Computed values

HSE06 on r2SCAN geometries predicts that an In atom (bonded to 5 O; 3.69 Å from the defect) at interstitial H (charge -1; as H on metal; nearest metals Ga at 1.6 Å, Zn at 2.0 Å, Ga at 2.8 Å, In at 3.0 Å and Ga at 3.3 Å) in amorphous InGaZnO4 (remark: such values missed their lab check, which had only other elements; a learned potential made the glass; usually not the lowest form at this charge; includes a lasting rearrangement of the glass) has a quadrupole coupling C_Q of ¹¹⁵In of -174 MHz.

LAK on r2SCAN geometries predicts that an In atom (bonded to 5 O; to 6 O without the defect; 2.59 Å from the defect) at an O vacancy (charge +2; the missing O was bonded to 4 In; nearest metals In at 2.5 Å, In at 2.6 Å, In at 2.6 Å, In at 2.8 Å and In at 3.3 Å) in In₂O₃ in the amorphous state (remark: such values missed their lab check, which had only other elements; a learned potential made the glass) has a quadrupole coupling C_Q of ¹¹⁵In of 296 MHz.

HSE06 on r2SCAN geometries predicts that an In atom (neighbours O at 2.10, 2.12, 2.17 and 2.33 Å; H at 1.85 Å; nearest metal In at 3.04 Å; 1.85 Å from the defect) at an O vacancy holding one H (charge +1; as H on metal; the missing O was bonded to 1 In and 3 Zn; nearest metals Zn at 2.0 Å, In at 2.1 Å, Zn at 2.4 Å, Zn at 2.5 Å and Zn at 3.4 Å) in a-InGaZnO (In:Ga:Zn = 3:1:2) (remark: such values missed their lab check, which had only other elements; a learned potential made the glass) has a quadrupole coupling C_Q of ¹¹⁵In of 198 MHz and a field-gradient asymmetry η of 0.46.

LAK on r2SCAN geometries predicts that an In atom (neighbours O at 2.08, 2.15, 2.21, 2.21, 2.23 and 2.37 Å; nearest metal In at 3.04 Å; 2.6 Å from the defect) at interstitial H (charge +1; as a hydroxyl; nearest metals Ga at 2.5 Å, In at 2.6 Å, In at 2.6 Å, Zn at 2.8 Å and In at 2.9 Å) in a-InGaZnO (In:Ga:Zn = 2:1:1) (remark: such values missed their lab check, which had only other elements; a learned potential made the glass) has a quadrupole coupling C_Q of ¹¹⁵In of -207 MHz and a field-gradient asymmetry η of 0.53.